{"compound": "CH3CH2I* → C2H5* + I* on Cp-precovered Ir(111) (1.9 Cp/nm²)", "system": "surface cell area 1.61 nm²", "method": "rev-vdW-DF2", "remark": "the layer has a lower arrangement that the search missed; further bonds break past the saddle", "length of the breaking C-I bond in the transition state [Å]": 2.60, "ν_imag of the transition state (magnitude, slab frozen) [cm^-1]": 82, "Bader charge on the adsorbate in the transition state (net) [e]": 0.08, "ΔZPE‡ (forward) [eV]": -0.12}
{"compound": "*CH3CH2I → *C2H5 + *I on Mo(110) predosed with oxygen to 10.7 atoms nm⁻²", "system": "surface cell area 1.12 nm²", "method": "rev-vdW-DF2", "remark": "the layer has a lower arrangement that the search missed; the barrier may be too high, as the path starts above the reactants' lowest state; the layer rearranges into a higher form than its reference, and a lower one may exist", "length of the breaking C-I bond in the transition state [Å]": 2.87, "ν_imag of the transition state (magnitude, slab frozen) [cm^-1]": 149, "Bader charge on the adsorbate in the transition state (net) [e]": -0.08, "ΔZPE‡ (forward) [eV]": -0.09}